Computed values

Formula & Space group & Functional & Strongest infrared line [cm-1] & Strongest infrared line's intensity [km/mol] & Total infrared intensity [km/mol] & Highest polar longitudinal frequency [cm-1] \\
\hline
CaMg2Bi2 & P-3m1 & r2SCAN+rVV10 and r2SCAN & 205 & 654 & 1441 & 248 \\
orthorhombic Ca$_{4}$N$_{2}$S & #63 & r²SCAN & 257 & 1972 & 6143 & 538 \\
Mg2ScPN4 & Pmn21 & r²SCAN & 827 & 1660 & 9149 & 978 \\
tetragonal GaCrWO$_{6}$ & #102 & r2SCAN+U and HSE06 & 571 & 3060 & 11842 & 853 \\
orthorhombic Rb$_{3}$Co(NO$_{3}$)Cl$_{4}$ & #62 & r2SCAN+U and HSE06 & 1408 & 832 & 2477 & 1429 \\
rhombohedral calcium hafnate & #148 & r²SCAN & 301 & 1705 & 4246 & 686 \\
trigonal SrMg$_{2}$N$_{2}$ & #164 & r²SCAN & 428 & 2564 & 4388 & 604 \\
jarandolite (CaB$_{3}$O$_{4}$(OH)$_{3}$) & - & r²SCAN & 3261 & 1456 & 13378 & 3709 \\
La3(TeO6)(BO3) & P63 & r²SCAN & 1302 & 2309 & 11536 & 1336 \\
tetragonal Sr$_{3}$Ge$_{2}$O$_{7}$ & #139 & r²SCAN & 272 & 4127 & 9625 & 715 \\
tetragonal Ba$_{4}$Hf$_{3}$S$_{10}$ & #139 & r2SCAN+rVV10 and r2SCAN & 86 & 4192 & 14899 & 421 \\
orthorhombic Ca$_{2}$HfO$_{4}$ & #61 & r²SCAN & 260 & 1072 & 6376 & 681 \\
hexagonal Na$_{6}$CoSe$_{4}$ & #186 & r2SCAN and HSE06 & 132 & 424 & 1554 & 249 \\
CaB4O7 & Pmn21 & r²SCAN & 1034 & 2028 & 11709 & 1345 \\
Ba2Zn2B6O13 & P-1 & r²SCAN & 1219 & 3443 & 17651 & 1508 \\
CaAl2Si2-type BaCd$_{2}$As$_{2}$ & - & r2SCAN+rVV10 and r2SCAN & 156 & 866 & 1353 & 194 \\